Simulation summary

[transition-state theory on optB88-vdW//r2SCAN+rVV10] methylated amorphous SiO2 (a model of SiOCH), with 2.8 Si-CH3 and 1.4 OH per nm², reaction [C2H3O2]* + Ru(EtCp)(dmpd) → dmpd* + [C2H3O2]Ru(EtCp) (Ru(EtCp)(dmpd) = (2,4-dimethylpentadienyl)(ethylcyclopentadienyl)ruthenium) at a full inhibitor layer of acetic acid (bound by AcOH + OH* → C2H3O2* + H2O; 0.7 per nm²), 1.45 nm² cell, gas at 10 Pa (remark: not checked against measurements; a higher saddle may lie on the way; from a constrained structure, not a true saddle; one patch of a glass that a learned potential made; the slab may have a lower form; with estimated vibrations): log10 of the rate constant of the reaction from the adsorbed state in s⁻¹ (250 °C) = -24.2